HSE06 gives MgAgAlSe3 in Cm (Cm order with 57% unlike pairs) an energy relative to the Cm ordering with 71% unlike pairs of 67.36 meV/atom.